{"formula": "lithium bismuth oxide (LiBiO3)", "sg": "R-3, rhombohedral", "xc": "r²SCAN", "remark": "doubtful", "harmonic mean of the directional hole effective masses [m₀]": 3.334}
{"formula": "yttrium scandium aluminum nitride (YScAlN3)", "sg": "P3m1, trigonal", "xc": "GGA-PBE", "remark": "doubtful: the gap is so narrow that the bands may be inverted", "harmonic mean of the directional hole effective masses [m₀]": 0.427}
{"formula": "Ba2ScNbO6", "sg": "P4/mmm", "xc": "GGA-PBEsol", "remark": "doubtful", "harmonic mean of the directional hole effective masses [m₀]": 1.617}
{"formula": "S1 Se1 W1", "sg": "P3m1, trigonal", "case": "+2.4% biaxial strain in the (0001) plane, other dimensions held", "xc": "rev-vdW-DF2", "harmonic mean of the directional hole effective masses [m₀]": 0.825, "energy relative to the unstrained structure [meV per atom]": 17.41, "direction-averaged in-plane stress σip (positive for tension) [GPa]": 5.687}
{"formula": "Ge1 Hf1 O8 Si2", "sg": "Imm2, orthorhombic", "case": "-1% biaxial strain in the (001) plane", "xc": "GGA-PBEsol", "harmonic mean of the directional hole effective masses [m₀]": 1.520, "energy relative to the unstrained structure [meV per atom]": 2.661, "direction-averaged in-plane stress σip (positive for tension) [GPa]": -4.247}
{"formula": "As3 Ca1 La3 S1", "sg": "P-6m2, hexagonal", "xc": "GGA-PBEsol", "harmonic mean of the directional hole effective masses [m₀]": 0.326}
{"formula": "Cd1 Ge1 Mg1 O6 Pb1", "sg": "R3, rhombohedral", "xc": "r²SCAN", "harmonic mean of the directional hole effective masses [m₀]": 1.879}
{"formula": "K3TaNb2O9", "sg": "Amm2", "case": "+4.5% biaxial strain in the (100) plane, other dimensions held", "xc": "GGA-PBEsol", "remark": "doubtful", "harmonic mean of the directional hole effective masses [m₀]": 1.749}